TaWN [P3m1] by PBEsol => volume 12.6 Å³/atom